{"formula": "ABC-type thermal ALD of Ir on Ir(100) (A = IrCp(CO)2, B = O2, C = H2)", "case": "doses: 10 Pa for 2 s then 100 Pa for 10 s then 100 Pa for 10 s, with 5 s purges", "xc": "a mean-field microkinetic model on rev-vdW-DF2 (worse than guessing on published processes)", "remark": "this model missed its lab check; the precursor already loosens a ligand as it lands; the model has no sink for the precursor's carbon, so any that stays limits growth; self-limited growth", "net growth per cycle (GPC) of Ir at 100 °C [atoms/nm²]": 2.1, "net growth per cycle (GPC) of Ir at 200 °C [atoms/nm²]": 3.7, "net growth per cycle (GPC) of Ir at 300 °C [atoms/nm²]": 3.4}